Substitutional sulfur on the oxygen site in MgO (charge +1, spin 1/2, about D2h symmetry, nucleus: Mg with 5 O at 1.94 to 2.14 Å and 1 S at 2.32 Å, 2.32 Å from the atom with the most spin, mean of 4 alike) was studied in DD-PBE0 on HSE06 geometries, where its e²qQ/h for ²⁵Mg equals -4.89 MHz and its net spin within the atom's Voronoi cell equals 0.012 electrons.
Within DD-PBE0 on HSE06 geometries, the magnesium-boron pair (Mg_{Si}–B_{Si}) in 4H-SiC (4H polytype, charge -1, spin 1, on the quasi-cubic site of Si and the quasi-cubic site of Si, about C1 symmetry, nucleus: Mg with 4 C at 2.08 to 2.16 Å, part of the defect, 2.16 Å from the atom with the most spin) (remark: the ground state is unsure) is found to have an e²qQ/h for ²⁵Mg of -12.2 MHz and a net spin within the atom's Voronoi cell of 0.108 electrons.